DFT results

Calculations on Rb2MgNp2Se6 in C2/m with r²SCAN+rVV10 yield a shortest Mg–Se distance of 2.80 angstrom, a shortest Np–Se distance of 2.83 angstrom and a shortest Rb–Se distance of 3.42 angstrom.
Calculations on Gd2SiO4Te in Pbcm with r²SCAN yield an energy separation to the next conduction band of the same spin of 0.00 eV, a hole effective mass mh* of 0.98 m0, a hole density-of-states effective mass of 4.0 m0, an effective density of states at the valence band edge at 300 K of 2e+20 per cm³ and a VB1–VB2 splitting in the spin channel of the VBM of 0.00 eV.
With r²SCAN, we obtain for MgNi2RhC in P4/mmm a bulk modulus B0 of 194 GPa.
With r²SCAN, we obtain for TiTa2Nb5 in I4/mmm an average partial charge on titanium by Bader partitioning of 0.91 e, an average partial charge on tantalum by Bader partitioning of -0.18 e and an average partial charge on niobium by Bader partitioning of -0.11 e.
With r²SCAN, we obtain for V6AlSn in Pm-3 a tin 5p occupation number per atom of 3.3 and a barycentre of the filled part of the Sn 5p band referenced to the Fermi energy of -3.44 eV.
Calculations on Ta5Ge3C in P6_3/mcm with r²SCAN yield an interband ε2 at 3 eV of 18 and an interband ε2 at 5 eV of 12.
Calculations on Ca2ScWO6 in P2_1/c with r²SCAN+U yield a CBM effective mass of 1.10 m0.
With r²SCAN, we obtain for Zr2Co2Ge2C in C2/m a second-order elastic constant C46 of -2.6 GPa.
Calculations on Sr3RhCu3 in C2/m with r²SCAN yield a Vzz(Rh) of 2.34 ×10²¹ V/m² and an electric field gradient asymmetry η at the rhodium nucleus of 0.93.
With r²SCAN, we obtain for NbSi in P2_12_12_1 a N_4d(EF) of Nb in states/(eV·Nb atom) of 0.55 and a N_3p(EF) of Si in states/(eV·Si atom) of 0.12.
Calculations on Fe5Zn3 in Pmm2 with r²SCAN yield a volume per atom of 12.5 A^3/atom.
Calculations on CsTlPaCl6 in P-31c with r²SCAN+rVV10 yield a CBM effective mass of 8.70 m0.
With r²SCAN, we obtain for Ti4RhZn in P4/mmm a density of electronic states at εF of 0.63 per eV per atom.
With r²SCAN+U shifted to the HSE06 gap, we obtain for Ra2UPuO6 in Fm-3m a zero-frequency electronic refractive index of 2.13, a clamped-ion dielectric permittivity ε(∞) of 4.53, a RI at 589 nm of 2.26, a direct optical absorption onset E_onset at 1 μm⁻¹ of 2.69 eV, a computed excess of the optical onset over the energy gap of 0.36 eV and a direct optical absorption onset E_onset at 10 μm⁻¹ of 2.94 eV.
Calculations on Ca2ZrTiAs4 in P2/m with r²SCAN yield a barycentre of the filled part of the As 4p band referenced to the Fermi energy of -2.51 eV.
Calculations on MnIn2F4 in I4/mmm with r²SCAN+U yield a shortest Mn–F distance of 2.11 angstrom and a shortest In–F distance of 2.60 angstrom.
Calculations on Sr2ScO3I in P4/nmm with HSE yield a computed smallest valence-to-conduction band separation at the same k-point of 4.98 eV, a computed electronic band gap Eg with SOC included of 4.63 eV and a computed minimum direct band gap with spin-orbit coupling of 4.63 eV.
Calculations on LaAu2Ge in P6_3/mmc with r²SCAN yield an interband ε2 at 0.5 eV of 54, an interband ε2 at 0.75 eV of 32, an interband ε2 at 1 eV of 41, an interband ε2 at 1.25 eV of 21, an interband ε2 at 1.5 eV of 18 and an interband ε2 at 2 eV of 13.
Calculations on tetragonal chalcocite (copper(I) sulfide) with r²SCAN shifted to the HSE06 gap yield a zero-frequency electronic refractive index of 3.18, a clamped-ion dielectric permittivity ε(∞) of 10.1, a RI at 589 nm of 3.81, an optical anisotropy Δn in the long-wavelength limit of 0.063, a Δn(589 nm) of 0.008 and a direct optical absorption onset E_onset at 1 μm⁻¹ of 1.92 eV.
With r²SCAN, we obtain for Dy2Mo3Si4 in P2_1/c a CIELAB lightness L* of 75, a color coordinate a* of 0.00, a colour coordinate b* of 1 and a chroma (C*ab) of 1.
With r²SCAN, we obtain for W2Ir2PtB5 in Imm2 an unscreened Drude ħω_p of 3.58 eV, an unscreened plasma energy (minimum over polarisation directions) of 2.48 eV, a solar absorptance αs (opaque) of 44 %, a daylight transmission at 10 nm thickness of 24 %, a width of the photon-energy range with hyperbolic dispersion of 0.00 eV and an avg. Im ε_inter for λ from 800 to 2500 nm of 38.
Calculations on GdCoC in P4_2/mmc with r²SCAN yield a reflectivity for light of wavelength 450 nm of 44 %, a reflectivity for light of wavelength 550 nm of 47 %, a reflectivity for light of wavelength 633 nm of 49 % and a reflectivity for light of wavelength 650 nm of 49 %.
With r²SCAN+rVV10, we obtain for Rb2HgTe in Fm-3m a computed minimum direct band gap with spin-orbit coupling of 1.95 eV.
With r²SCAN, we obtain for pyrochlore In2Ru2O7 a G of 91.2 GPa, an E of 239 GPa, a Poisson's ratio (μ) of 0.31, a D_calc of 7.25 g/cc, a bulk modulus of 211 GPa and a universal anisotropic index of 0.10.
With r²SCAN, we obtain for TmNi3Ga2 in P6/mmm a width of the photon-energy range with hyperbolic dispersion of 0.00 eV and an avg. Im ε_inter for λ from 800 to 2500 nm of 39.
Calculations on HfZr3Sn2C2 in P3m1 with r²SCAN yield a hafnium 5d occupation number per atom of 3.0, a zirconium 4d occupation number per atom of 3.0, a barycentre of the filled part of the Zr 4d band referenced to the Fermi energy of -2.84 eV, a tin 5s occupation number per atom of 1.4, a barycentre of the filled part of the Sn 5s band referenced to the Fermi energy of -7.71 eV and a tin 5p occupation number per atom of 2.8.
Calculations on Pd5Au2In in I4/mmm with r²SCAN yield a shortest Pd–In distance of 2.80 angstrom, a Pd–Pd nearest-neighbor distance of 2.80 angstrom and a shortest Pd–Au distance of 2.84 angstrom.
With r²SCAN, we obtain for Ca3Mg7Ag4 in C2/m a second-order elastic constant C46 of 1.6 GPa.
Calculations on URuGa5 in P4/mmm with r²SCAN yield a D_calc of 9.03 g/cc.
Calculations on CuNiS4 in C2/c with r²SCAN+rVV10 yield a S–S nearest-neighbor distance of 2.06 angstrom, a shortest Ni–S distance of 2.16 angstrom and a shortest Cu–S distance of 2.22 angstrom.
With r²SCAN with spin–orbit coupling, we obtain for Sr6Bi3As in P2_1/c a SOC-induced valence-band spin splitting of 0.00 meV, a valence-band spin-splitting constant of 0.00 eV Å, a spin splitting of the conduction band of 0.00 meV and a coefficient α of the linear-in-k spin splitting in the conduction band of 0.00 eV Å.
With r²SCAN+rVV10 shifted to the HSE06 gap, we obtain for Sr2Sn(Se4)(OH)6·6H2O in P-1 a zero-frequency electronic refractive index of 1.93, a clamped-ion dielectric permittivity ε(∞) of 3.71, a RI at 589 nm of 2.02, an optical anisotropy Δn in the long-wavelength limit of 0.389, a Δn(589 nm) of 0.564 and a direct optical absorption onset E_onset at 1 μm⁻¹ of 2.51 eV.